{"formula": "unsupported 5-cation-layer ZrO2 (101) slab cleaved from the tetragonal P42/nmc phase", "case": "hkl in the 3.6 × 3.6 × 5.2 Å cell setting, O → 2 F substitution at a coverage of 4 per 45 Å² on each surface", "xc": "r2SCAN+rVV10", "remark": "not checked against measurements; it may have no barrier to the lower form; only metastable", "average nearest-neighbour bond length in cation plane 1 counted inwards from the surface (mean of upper and lower faces) [Å]": 2.135, "average nearest-neighbour bond length in cation plane 2 counted inwards from the surface (mean of upper and lower faces) [Å]": 2.125, "average nearest-neighbour bond length in cation plane 3 counted inwards from the surface (mean of upper and lower faces) [Å]": 2.143}
{"formula": "gas-phase dissociative ionization e⁻ + cod → C8H11⁺ (SMILES [CH]1/C=C\\CC/C=C\\C1) + H + 2 e⁻", "case": "parent molecule: 1,5-cyclooctadiene", "xc": "PBE0-D3(BJ)//ωB97X-D3(BJ)", "thermochemical threshold Eth(0 K) [eV]": 10.18}